formula & symmetry & case & method & remark & result \\
\hline
amorphous-phase InGaZnO4 & - & O atom (neighbours Ga at 1.85 Å (which has 5 O), Zn at 2.02 Å (4 O), In at 2.09 Å (4 O); 3.32 Å from the defect) at an O vacancy holding two H (charge 0; as two H on metals; the missing O was bonded to 2 In and 1 Ga; nearest metals In at 2.0 Å, Ga at 2.0 Å, In at 2.9 Å, Ga at 3.6 Å and Ga at 3.9 Å) & LAK ΔSCF on r2SCAN geometries & not checked against measurements; a learned potential made the glass; includes a lasting rearrangement of the glass & core-electron binding energy shift ΔCEBE of O 1s from the O mean in the defect-free film -0.41 eV \\
α-quartz silicon dioxide & P3221 & (C_Si–H_i) defect complex, charge +1, atom: O with 1 C at 1.29 Å and 1 Si at 1.70 Å, 1.3 Å from the defect & HSE06 ΔSCF on r2SCAN geometries & such values missed their lab check & O 1s core-level shift relative to the perfect crystal 3.02 eV \\
bare α-Al2O3(0001) & - & O atom (in C2H3O2; bonded to C; accepting an H bond from O) of reacted acetic acid (split into C2H3O2 (on Al) and H (on O)), coverage 0.73 per nm² & r2SCAN ΔSCF on r2SCAN+rVV10 geometries & not checked against measurements; other products may be lower & O 1s core-electron binding energy shift (ΔCEBE) relative to O bound to C in an isolated AcOH molecule -1.09 eV; ΔBE_initial(O 1s) vs. O bonded to C in AcOH(g) 0.23 eV; screening term in ΔE_B(O 1s) relative to C-bound O in AcOH(g) -1.32 eV \\